Computed values

crystal & space group & functional & result \\
\hline
HfZrN2 & P-6m2 & GGA-PBE & elastic stiffness coefficient c33 530.4 GPa; elastic stiffness coefficient c44 121.2 GPa; Poisson's ratio νH in the Hill approximation 0.244; polycrystalline longitudinal sound velocity 6.692 km s⁻¹; polycrystalline transverse sound velocity 3.892 km s⁻¹; ΘD (elastic) 562.9 K \\
Ta2NbC3 & P-3m1 & DFT-LDA & elastic stiffness coefficient c33 595.6 GPa; elastic stiffness coefficient c44 280.8 GPa \\
IrCo3Si4 & R3 & GGA-PBEsol & elastic stiffness coefficient c33 425.0 GPa; elastic stiffness coefficient c44 105.8 GPa; Poisson's ratio νH in the Hill approximation 0.311 \\
CsRbH2 & R-3m & GGA-PBEsol & elastic stiffness coefficient c33 20.64 GPa; elastic stiffness coefficient c44 10.48 GPa \\
In3PSb2 & P3m1 & GGA-PBEsol & elastic stiffness coefficient c33 90.56 GPa; elastic stiffness coefficient c44 20.04 GPa \\
InGaAlAs3 & P3m1 & DFT-LDA & elastic stiffness coefficient c33 138.3 GPa; elastic stiffness coefficient c44 32.57 GPa \\
ScBS3 & R-3c & GGA-PBE & elastic stiffness coefficient c33 81.63 GPa; elastic stiffness coefficient c44 32.70 GPa; max. Γ phonon freq. (computed cell) 809.4 cm-1; Poisson's ratio νH in the Hill approximation 0.301; polycrystalline longitudinal sound velocity 6.664 km s⁻¹; polycrystalline transverse sound velocity 3.554 km s⁻¹ \\
ZnSnBr6 & R3 & PBE+D3(BJ) & elastic stiffness coefficient c33 20.91 GPa; elastic stiffness coefficient c44 4.73 GPa; Poisson's ratio νH in the Hill approximation 0.266 \\
RuCuAl4 & P4/mmm & GGA-PBE & elastic stiffness coefficient c33 272.8 GPa; elastic stiffness coefficient c44 42.64 GPa \\
Ti2SnN3Br & P4/mmm & GGA-PBEsol & elastic stiffness coefficient c33 305.9 GPa; elastic stiffness coefficient c44 52.02 GPa \\
SnSi5 & I-4m2 & GGA-PBEsol & elastic stiffness coefficient c33 133.3 GPa; elastic stiffness coefficient c44 60.46 GPa \\
NaLiTa2O6 & R3 & GGA-PBE & elastic stiffness coefficient c33 227.0 GPa; elastic stiffness coefficient c44 65.86 GPa; Poisson's ratio νH in the Hill approximation 0.222; polycrystalline longitudinal sound velocity 5.487 km s⁻¹; polycrystalline transverse sound velocity 3.280 km s⁻¹; ΘD (elastic) 477.8 K \\
ScSbSe2Te & R3m & PBE+D3(BJ) & elastic stiffness coefficient c33 60.10 GPa; elastic stiffness coefficient c44 28.00 GPa; Poisson's ratio νH in the Hill approximation 0.233 \\
Be5Zr & P6/mmm & r²SCAN & elastic stiffness coefficient c33 279.8 GPa; elastic stiffness coefficient c44 170.2 GPa; Poisson's ratio νH in the Hill approximation 0.144; polycrystalline longitudinal sound velocity 8.942 km s⁻¹; polycrystalline transverse sound velocity 5.766 km s⁻¹; ΘD (elastic) 863.4 K \\
TiNiSi4 & P4/mmm & GGA-PBEsol & elastic stiffness coefficient c33 270.1 GPa; elastic stiffness coefficient c44 123.2 GPa; Poisson's ratio νH in the Hill approximation 0.226; polycrystalline longitudinal sound velocity 8.198 km s⁻¹; polycrystalline transverse sound velocity 4.875 km s⁻¹; ΘD (elastic) 660.1 K \\
InGaSSe & P-3m1 & PBE+D3(BJ) & elastic stiffness coefficient c33 40.03 GPa; elastic stiffness coefficient c44 10.03 GPa; Poisson's ratio νH in the Hill approximation 0.260 \\
BiSbBr6 & R3 & optB88-vdW & elastic stiffness coefficient c33 20.08 GPa; elastic stiffness coefficient c44 6.38 GPa \\
In5P4As & I-4m2 & GGA-PBE & elastic stiffness coefficient c33 83.20 GPa; elastic stiffness coefficient c44 39.29 GPa; Poisson's ratio νH in the Hill approximation 0.277; Vickers hardness HV from an empirical formula 4.521 GPa; polycrystalline longitudinal sound velocity 4.520 km s⁻¹; polycrystalline transverse sound velocity 2.512 km s⁻¹ \\
Ge11Si & P3m1 & GFN1-xTB (tight binding) & elastic stiffness coefficient c33 122.5 GPa; elastic stiffness coefficient c44 30.77 GPa \\
In3P2As & I-4m2 & GGA-PBEsol & elastic stiffness coefficient c33 90.45 GPa; elastic stiffness coefficient c44 40.69 GPa; Poisson's ratio νH in the Hill approximation 0.294; Vickers hardness HV from an empirical formula 4.634 GPa; polycrystalline longitudinal sound velocity 4.543 km s⁻¹; polycrystalline transverse sound velocity 2.455 km s⁻¹ \\
HfZrTiSiO8 & I-4m2 & GGA-PBE & elastic stiffness coefficient c33 410.8 GPa; elastic stiffness coefficient c44 54.58 GPa; max. Γ phonon freq. (computed cell) 923.7 cm-1; Hf2TiSiO8–Zr2TiSiO8 mixing energy (I-4m2 endmembers as reference) 2.604 meV/atom; Poisson's ratio νH in the Hill approximation 0.336; polycrystalline longitudinal sound velocity 7.316 km s⁻¹ \\
PaSb2 & P4/nmm & GGA-PBEsol & elastic stiffness coefficient c33 140.5 GPa; elastic stiffness coefficient c44 39.65 GPa; Poisson's ratio νH in the Hill approximation 0.289; polycrystalline longitudinal sound velocity 3.913 km s⁻¹; polycrystalline transverse sound velocity 2.132 km s⁻¹; ΘD (elastic) 238.1 K \\
Sn5SiGe6 & P3m1 & GGA-PBEsol & elastic stiffness coefficient c33 108.5 GPa; elastic stiffness coefficient c44 27.60 GPa; Poisson's ratio νH in the Hill approximation 0.264; Vickers hardness HV from an empirical formula 4.639 GPa \\
Ti2Co2NiSi4 & P3m1 & GGA-PBEsol & elastic stiffness coefficient c33 254.3 GPa; elastic stiffness coefficient c44 98.68 GPa \\
Mg2Cl3Br & P-6m2 & GGA-PBEsol & elastic stiffness coefficient c33 135.2 GPa; elastic stiffness coefficient c44 13.82 GPa; Poisson's ratio νH in the Hill approximation 0.382 \\
RhCo & P-6m2 & GGA-PBEsol & elastic stiffness coefficient c33 441.1 GPa; elastic stiffness coefficient c44 104.4 GPa; largest single-site spin moment (m_max) 1.829 μB; Poisson's ratio νH in the Hill approximation 0.279; polycrystalline longitudinal sound velocity 6.135 km s⁻¹; polycrystalline transverse sound velocity 3.399 km s⁻¹ \\
LuSi2NbO8 & I-4m2 & GGA-PBE & elastic stiffness coefficient c33 448.0 GPa; elastic stiffness coefficient c44 90.29 GPa; Poisson's ratio νH in the Hill approximation 0.293; polycrystalline longitudinal sound velocity 7.574 km s⁻¹; polycrystalline transverse sound velocity 4.099 km s⁻¹; ΘD (elastic) 610.0 K \\
TiMoCS & P-6m2 & GGA-PBE & elastic stiffness coefficient c33 328.4 GPa; elastic stiffness coefficient c44 72.98 GPa \\
TaNbN2 & P-6m2 & GGA-PBEsol & elastic stiffness coefficient c33 833.0 GPa; elastic stiffness coefficient c44 244.8 GPa \\
ZrTiInN & P-6m2 & GGA-PBE & elastic stiffness coefficient c33 229.1 GPa; elastic stiffness coefficient c44 86.26 GPa \\
GeBiSbTe4 & R3m & DFT-LDA & elastic stiffness coefficient c33 55.12 GPa; elastic stiffness coefficient c44 37.51 GPa \\
Ge9Si & R3m & GFN1-xTB (tight binding) & elastic stiffness coefficient c33 124.4 GPa; elastic stiffness coefficient c44 31.12 GPa \\